First-principles data

## a single W adatom on Cu(100) with Ti in a quarter of its top layer
PBEsol results
remark: the adatom is metastable, as it's lower once it enters or rearranges the surface; the added element's arrangement is assumed
energy change on exchange with a surface atom: -1.050 eV